compound  system  method  remark  kinetic energy of the projectile (at 0.8 fs) [eV]  kinetic energy of the projectile (at 5 fs) [eV]  kinetic energy of the projectile (at 9.2 fs) [eV]  kinetic energy of the projectile (at 13.7 fs) [eV]  kinetic energy of the projectile (at 19.3 fs) [eV]  kinetic energy of the projectile (at 27.8 fs) [eV]
reconstructed β-Si3N4(0001) surface, free of adsorbates  one impact of a neutral 50 eV Ar atom, normally incident, offset 0.1 Å from the centre of the widest interatomic gap at the top, straight-line path 0.24 Å from the N 1.7 Å below the top and 1.54 Å from the Si 1.9 Å below the top, T_s = 0 K, depth positive into the host from its highest atom, negative above  r²SCAN molecular dynamics  one trajectory, not a mean  50.02  49.70  47.24  35.46  19.56  8.14